Calculated properties

RPBE predicts that a (0 0 1)-oriented La4Ni3Au surface (Pmm2, No. 25) has a DFT-RPBE adsorption energy E_ads of N of -0.98 eV.